{"formula": "Ag5PS4Cl2", "sg": "Amm2", "case": "+3.38% shear strain between [001] and [100]", "xc": "DFT-PBEsol", "mean distance to the nearest neighbour [Å]": 2.317, "shortest distance from P to its first shell of neighbours [Å]": 2.074, "longest distance from P to its first shell of neighbours [Å]": 2.080}
{"formula": "Sb3Al3P5As", "sg": "Pmm2", "case": "on the lattice of Ga3Al3P5As", "xc": "DFT-PBE", "mean distance to the nearest neighbour [Å]": 2.369, "mean distance from the Sb site to its 4 nearest neighbours [Å]": 2.598}
{"formula": "ordered Mg0.5Zn0.5GeO3", "sg": "R3", "case": "ε = -2.4% along [11-20], all other strain components zero", "xc": "DFT-PBEsol", "mean distance to the nearest neighbour [Å]": 1.891, "shortest distance from Ge to its first shell of neighbours [Å]": 1.854, "longest distance from Ge to its first shell of neighbours [Å]": 1.962}
{"formula": "AgAsO3", "sg": "C2/c", "case": "using the AgVO3 cell parameters", "xc": "DFT-PBE", "mean distance to the nearest neighbour [Å]": 1.823, "mean distance from the As site to its 4 nearest neighbours [Å]": 1.748}
{"formula": "Mg6O7Zn", "sg": "R-3m", "case": "ε = +2% along [11-20], all other strain components zero", "xc": "DFT-r2SCAN", "mean distance to the nearest neighbour [Å]": 2.104, "shortest distance from Zn to its first shell of neighbours [Å]": 2.126, "longest distance from Zn to its first shell of neighbours [Å]": 2.152}
{"formula": "Hf5Sr", "sg": "P2/m", "case": "ε = +2.25% along [010], all other strain components zero", "xc": "DFT-r2SCAN", "mean distance to the nearest neighbour [Å]": 3.067, "shortest distance from Sr to its first shell of neighbours [Å]": 3.247, "longest distance from Sr to its first shell of neighbours [Å]": 3.656}
{"formula": "brownmillerite-type In2O5Sr2", "case": "ε = -3% along [001], all other strain components zero", "xc": "DFT-PBE", "mean distance to the nearest neighbour [Å]": 2.168, "shortest distance from O to its first shell of neighbours [Å]": 2.037, "longest distance from O to its first shell of neighbours [Å]": 2.128}
{"formula": "Mg2SnPBr3", "sg": "P4/mmm", "case": "on the lattice of Mg2SnPCl3", "xc": "DFT (LDA)", "mean distance to the nearest neighbour [Å]": 2.667, "mean distance from the Br site to its 4 nearest neighbours [Å]": 2.674}
{"formula": "Cd2Te3Zn", "sg": "Imm2", "case": "ε = +1.5% along [001], all other strain components zero", "xc": "DFT-PBEsol", "mean distance to the nearest neighbour [Å]": 2.703, "shortest distance from Zn to its first shell of neighbours [Å]": 2.639, "longest distance from Zn to its first shell of neighbours [Å]": 2.673}
{"formula": "ScNbGe4", "sg": "F222", "case": "on the lattice of ScNbSi4", "xc": "DFT-PBEsol", "mean distance to the nearest neighbour [Å]": 2.598, "mean distance from the Ge site to its 14 nearest neighbours [Å]": 2.886}
{"formula": "ordered GeS0.5Se0.25Te0.25", "sg": "Pm", "case": "(001) in-plane biaxial strain of +2%, no out-of-plane cell relaxation", "xc": "rev-vdW-DF2", "mean distance to the nearest neighbour [Å]": 2.503, "shortest distance from Te to its first shell of neighbours [Å]": 2.746}
{"formula": "AlCu", "sg": "R-3m", "case": "using the PtCu cell parameters", "xc": "DFT-PBE", "mean distance to the nearest neighbour [Å]": 2.616, "mean distance from the Al site to its 12 nearest neighbours [Å]": 2.747}
{"formula": "AsIn3PSb", "sg": "P3m1", "case": "applied [1-100]–[0001] shear of +1.5%", "xc": "DFT-PBEsol", "mean distance to the nearest neighbour [Å]": 2.628, "shortest distance from In to its first shell of neighbours [Å]": 2.547, "longest distance from In to its first shell of neighbours [Å]": 2.823}
{"formula": "CrNbSe4", "sg": "Cmmm", "case": "using the CrNbS4 cell parameters", "xc": "DFT-PBEsol", "mean distance to the nearest neighbour [Å]": 2.318, "mean distance from the Se site to its 3 nearest neighbours [Å]": 2.372}
{"formula": "ordered HfS0.5SeTe0.5", "case": "sheet, ε_biax = -1.6% in plane", "xc": "DFT-PBEsol", "mean distance to the nearest neighbour [Å]": 2.609, "height between the outermost atoms [Å]": 3.521, "shortest distance from Hf to its first shell of neighbours [Å]": 2.504, "longest distance from Hf to its first shell of neighbours [Å]": 2.874}
{"formula": "SnO2", "sg": "C2221", "case": "on the lattice of TiO2", "xc": "DFT-PBE", "mean distance to the nearest neighbour [Å]": 1.952, "mean distance from the Sn site to its 4 nearest neighbours [Å]": 1.960}
{"formula": "AlMo6Pt", "sg": "P-4m2", "case": "ε = +3% along [100], all other strain components zero", "xc": "DFT-PBEsol", "mean distance to the nearest neighbour [Å]": 2.547, "shortest distance from Pt to its first shell of neighbours [Å]": 2.766, "longest distance from Pt to its first shell of neighbours [Å]": 2.831}
{"formula": "C3GeSn4", "sg": "P3m1", "case": "(11-20) in-plane biaxial strain of +1.5%, no out-of-plane cell relaxation", "xc": "DFT-PBEsol", "mean distance to the nearest neighbour [Å]": 2.260, "shortest distance from C to its first shell of neighbours [Å]": 2.204, "longest distance from C to its first shell of neighbours [Å]": 2.251}
{"formula": "WVO4", "sg": "Cmmm", "case": "on the lattice of TiVO4", "xc": "DFT-PBE", "mean distance to the nearest neighbour [Å]": 1.914, "mean distance from the W site to its 6 nearest neighbours [Å]": 1.972}
{"formula": "CoPd", "sg": "P3m1", "case": "ε = +1.5% along [1-100], all other strain components zero", "xc": "DFT-PBEsol", "mean distance to the nearest neighbour [Å]": 2.544, "shortest distance from Pd to its first shell of neighbours [Å]": 2.580, "longest distance from Pd to its first shell of neighbours [Å]": 2.826}
{"formula": "InScN2", "sg": "P3m1", "case": "on the lattice of InAlN2", "xc": "DFT (LDA)", "mean distance to the nearest neighbour [Å]": 2.003, "mean distance from the Sc site to its 4 nearest neighbours [Å]": 1.990}
{"formula": "Ge5Si2Sn5", "sg": "Cm", "case": "applied [100]–[010] shear of +3.6%", "xc": "DFT-PBE", "mean distance to the nearest neighbour [Å]": 2.548, "shortest distance from Ge to its first shell of neighbours [Å]": 2.455, "longest distance from Ge to its first shell of neighbours [Å]": 2.741}
{"formula": "Al2LuO6Sc", "sg": "P4/mmm", "case": "using the LuYAl2O6 cell parameters", "xc": "DFT-PBEsol", "mean distance to the nearest neighbour [Å]": 1.980, "mean distance from the Sc site to its 12 nearest neighbours [Å]": 2.585}
{"formula": "alpha-cristobalite SiO2", "sg": "P43212", "case": "+2.25% shear strain between [001] and [100]", "xc": "DFT (LDA)", "mean distance to the nearest neighbour [Å]": 1.612, "shortest distance from Si to its first shell of neighbours [Å]": 1.610, "longest distance from Si to its first shell of neighbours [Å]": 1.618}